{"compound": "Si (silicon)", "space_group": "Fd-3m, cubic", "system": "C solute atom at an Si lattice site, coherent TB on (111),, charge 0, relative to its site in the bulk", "method": "HSE06 on r2SCAN geometries (VASP)", "remark": "not checked against measurements", "E_site at d = 1.2 Å from the fault center (hexagonal layer) [eV]": 0.037, "E_seg (cubic stacking, 2.0 Å from the fault midplane) [eV]": -0.003, "E_seg (cubic stacking, 5.1 Å from the fault midplane) [eV]": -0.003}
{"compound": "Heusler YPd2Pb", "system": "r2SCAN structure", "method": "LAK + Boltzmann transport with a constant mean free path", "remark": "the same calculation in r2SCAN missed its lab check; the lattice has imaginary phonons at 295 K in one or more functionals", "apparent charge-carrier density from the modulus of the mean Hall constant at 295 K [×10²² cm⁻³]": 2.15, "Hall mobility at 295 K normalized to a 1 nm mean free path [cm² V⁻¹ s⁻¹]": 2.16}
{"compound": "α-Ga2O3", "space_group": "R-3c", "system": "Ti on Ga's site, charge +1, no free-carrier scattering, 1e20 defects/cm³, averaged over directions", "method": "HSE06 (partly with r2SCAN force constants) + T-matrix and Boltzmann transport", "remark": "the same calculation in r2SCAN missed its lab check on dopants that give free carriers", "lattice thermal conductivity at 300 K with defect scattering from the mass difference only [W/m-K]": 14.6}
{"compound": "hydroxylated m-HfO2(-111) with terminal and bridging OH coverages of 2.3 and 2.3 nm⁻²", "system": "C atom (bonded to 3 H and C) of intact adsorbed BuOH, coverage 0.76 per nm²", "method": "r2SCAN ΔSCF on r2SCAN+rVV10 geometries", "remark": "not checked against measurements", "core-level C 1s binding-energy shift (relative to C bonded to 3 H and C in gaseous BuOH) [eV]": -0.16, "initial-state part of the C 1s shift (relative to C bonded to 3 H and C in gaseous BuOH) [eV]": 0.82, "final-state (screening) part of the C 1s shift (relative to C bonded to 3 H and C in gaseous BuOH) [eV]": -0.98}
{"compound": "SiHF* dissociation to SiF* + H* on Si-terminated IrSi(011) (cell axes ordered b < a < c)", "method": "rev-vdW-DF2", "remark": "this method missed its lab check", "activation energy from the adsorbed reactant [eV]": 0.52}
{"compound": "SiO2/Si(001) (model 4)", "system": "Si dangling bond (backed by three Si, a centre of the Pb family) near the interface, 1.3 Å into the Si from interface 1", "method": "DFT-r2SCAN", "remark": "one site in one model; shallow levels aren't counted", "charge state of lowest formation energy with E_F at the silicon valence band edge [e]": 0.00, "thermodynamically stable charge state for E_F at the Si CBM [e]": -1}
{"compound": "bare Mo(110) vs. amorphous Si3N4 (4.3 nm⁻² NH2, 4.3 nm⁻² NH)", "system": "initial uptake of Mo(C6H6)2 after the inhibitor (dimethylamino)trimethylsilane (100 Pa; a full layer wherever it stays), precursor at 10 Pa", "method": "transition-state theory on rev-vdW-DF2//r2SCAN+rVV10 (no better than guessing on published processes)", "remark": "this method missed its lab check on sticking probabilities; first steps on ideal surfaces, not a film's selectivity; one patch of a glass that a learned potential made; the limits are for a further step that takes 1 s or no time; the slab has a lower form; this approach missed its lab check on selectivity; uptake on Mo(110) is rough; uptake on Si3N4 may be too low", "minimum log10 ratio of the uptake rate on Mo(110) to that on Si3N4 at 150 °C": 8.8, "minimum log10 ratio of the uptake rate on Mo(110) to that on Si3N4 at 250 °C": 7.1, "minimum log10 ratio of the uptake rate on Mo(110) to that on Si3N4 at 350 °C": 6.0, "upper limit of log10(R_Mo(110)/R_Si3N4) for uptake at 150 °C": 12.3, "upper limit of log10(R_Mo(110)/R_Si3N4) for uptake at 250 °C": 9.9, "upper limit of log10(R_Mo(110)/R_Si3N4) for uptake at 350 °C": 8.2}
{"compound": "atomic B adsorbate on the Pt(111) slab", "system": "2.1 B atoms/nm², most stable site", "method": "rev-vdW-DF2", "vertical position of B above the clean surface's outermost atoms [Å]": 1.10, "r(B–nearest Pt) [Å]": 1.98, "partial charge on B from Bader analysis [e]": 0.81}
{"compound": "reaction Rh(C2H4)(Cp)* → Rh(C2H4)* + (Cp)* on Al/Rh-terminated RhAl(110)", "method": "rev-vdW-DF2", "remark": "this method missed its lab check", "activation energy from the adsorbed reactant [eV]": 0.41}
{"compound": "amorphous SiO2 with 4.1 OH per nm²", "system": "bis(ethylcyclopentadienyl)ruthenium adsorbed on a full inhibitor layer of pivalic acid (bound by tBuCOOH + OH* → C5H9O2* + H2O; 2.8 per nm²), 1.45 nm² cell, gas at 10 Pa", "method": "transition-state theory on ωB97M-V//r2SCAN+rVV10", "remark": "not checked against measurements; one patch of a glass that a learned potential made; the slab has a lower form; with estimated vibrations", "log10 θ_eq of the intact molecule at 250 °C, neglecting reactions": -7.4}
{"compound": "fourth transition state in the aqueous cleavage of the Hf-O bond of Hf(OH)3-OAl(OH)2(H2O) (a cluster model of doped or mixed HfO2) by H2O2 (keeping its O-O bond)", "system": "3 further explicit waters, etchant at 1 mol/L, a path on which the metal first binds the new group; at this point: Hf-O breaks", "method": "B3LYP-D4/C-PCM", "Hf–O_LG distance (LG: leaving group) [Å]": 3.254, "magnitude of the unstable-mode frequency [cm⁻¹]": 76}
{"compound": "the aqueous half-reaction [Mn(H2O)6]³⁺ + e⁻ ⇌ [Mn(H2O)6]²⁺", "method": "ωB97M-V/C-PCM//B3LYP-D4 with no outer waters and a literature proton hydration energy", "remark": "the same calculation in ωB97M-V/SMD missed its lab check", "standard reduction potential E° versus the standard hydrogen electrode [V]": 3.27}